Pt<sub>6</sub>TeSe<sub>5</sub> [R32, #155]; PET-MAD-S 1.6 (machine-learned potential); E<sub>f</sub>: -0.07 eV atom⁻¹
Nb4SeS7 [P3m1]; DFT-LDA (remark: doubtful: it includes the strain energy of another functional's geometry); E<sub>f</sub>: -1.11 eV atom⁻¹
tetragonal silver gallium sulfide; GGA-PBEsol; E<sub>f</sub>: -0.52 eV atom⁻¹; vs experiment: formation enthalpy -302.8 kJ/mol (298 K, EMF)
Zr2Nb2Ta4Si3Ge [I4mm]; AM05 (remark: doubtful: it includes the strain energy of another functional's geometry); E<sub>f</sub>: -0.61 eV atom⁻¹